Simulation summary

ordered Sn0.5Si1.5Ge3Pb (P31m, No. 157) (-0.8% biaxial strain in the (0001) plane) was studied in PET-OMat-S (machine-learned potential), where its E_strain equals 1.067 meV per atom and its mean in-plane normal stress in the tension-positive convention equals -0.821 GPa.
An ultrathin sheet of PtSSe (+0.8% biaxial strain in its plane) was studied in SevenNet-0 (machine-learned potential), where its E_strain equals 0.715 meV per atom and its avg. in-plane σ2D (tension > 0) equals 0.374 N/m.
Within DFT (PBE), magnesium zirconate (Cm, No. 8) (-2.4% biaxial strain in the (001) plane) is found to have an E_strain of 12.66 meV per atom and a mean in-plane normal stress in the tension-positive convention of -6.755 GPa.
A sheet of HfZrS2Se2 (-0.75% biaxial strain in its plane) was studied in SevenNet-l3i5 (machine-learned potential), where its E_strain equals 1.151 meV per atom and its avg. in-plane σ2D (tension > 0) equals -0.622 N/m.